Simulation summary

Formula	System	Theory	Remark	Lower limit of the common logarithm of the W(110)-to-SiO2 uptake-rate ratio at 150 °C	Upper limit of the common logarithm of the uptake rate on W(110) divided by that on SiO2, 150 °C
clean W(110) vs. amorphous SiO2 with 4.1 OH/nm²	initial uptake of dichlorobis(cyclopentadienyl)hafnium after the inhibitor acetic acid (100 Pa; a full layer wherever it stays), precursor partial pressure 10 Pa	transition-state theory on rev-vdW-DF2//r²SCAN+rVV10 (no better than guessing on published processes)	this method missed its lab check on sticking probabilities; first steps on ideal surfaces, not a film's selectivity; one patch of a glass that a learned potential made; the limits are for a further step that takes 1 s or no time; the reference surface relaxed to a lower form; the slab has a lower form; this approach missed its lab check on selectivity; uptake on SiO2 is rough; uptake on W(110) may be too low	-42.8	-37.1